Computed values

Al5W (R-3c)
functional: r2SCAN meta-GGA
density of states within about 0.4 eV of the Fermi level: 0.255 states/eV per atom

Mo9TiTa2 (Immm)
functional: HSE06 hybrid DFT
density of states within about 0.4 eV of the Fermi level: 0.438 states/eV per atom
energy of mixing from TiMo3 and TaMo3 in the Immm structure: -0.048 meV/atom